Calculated properties

Ta2Pt3S8 (space group #55), (110) surface plane, outermost layer Pt, subsurface S, S and Ta by r²SCAN → theoretical E_g,surf 0.68 eV
VMoO5 (space group #85) by r2SCAN+U+rVV10 → magnetic moment 0.00 μB/atom
La2Si2O7 (space group #1), substitutional Al on the Si site, position 1a, x/a = 0.58, y/b = 0.44, z/c = 0.36 by r2SCAN with HSE06 band edges → E_ZPL (electron capture, initial charge 0) 4.84 eV, Franck–Condon shift for electron capture at charge 0 1.23 eV, average phonon energy ⟨ħω⟩ for electron trapping at a defect of charge 0 66 meV, lower bound on the HR factor for electron capture at charge 0 18.6, classical barrier for electron capture by multiphonon emission at a center of charge 0 2.64 eV, peak emission energy E_em for electron capture at charge 0 (if radiative) 3.61 eV
stannite-type Ag2ZnSnS4, H at an interstitial site by r2SCAN with HSE06 band edges → transition level ε(1+/1−) measured from the VBM 1.10 eV, transition level ε(1+/1−) measured down from the CBM 0.24 eV
La4CoSnBi (space group #63), (001) surface plane, outermost layer half a plane of La, subsurface La2CoSnBi by r²SCAN → direction-averaged surface stress (tensile positive) 0.7 N/m
K2NiF4-type Ca2GeO4 (space group I4/mmm), Ca vacancy, in the growth that favours it most by r2SCAN with HSE06 band edges → defect formation energy ΔH_D,q (q = +2, E_F = E_V) 2.21 eV, defect formation energy ΔH_D,q (q = +1, E_F = E_V) 2.55 eV, defect formation energy ΔH_D,q (q = -1, E_F = E_V) 4.44 eV, defect formation energy ΔH_D,q (q = -2, E_F = E_V) 5.81 eV
YAg2GaS4 (space group #1), Ag monovacancy, Wyckoff position 1a at (0.22, 0.94, 0.44), chemical potentials most favourable to the defect by r2SCAN with HSE06 band edges (remark: further charges may be stable) → defect formation energy with E_F halfway between the VBM and CBM 0.12 eV
ZnSeO3 (space group #62), O interstitial, at the defect's most favorable μ limit by r2SCAN with HSE06 band edges (remark: further charges may be stable) → defect formation energy ΔH_D,q (q = 0, E_F = E_V) 2.69 eV, defect formation energy ΔH_D,q (q = -2, E_F = E_V) 8.23 eV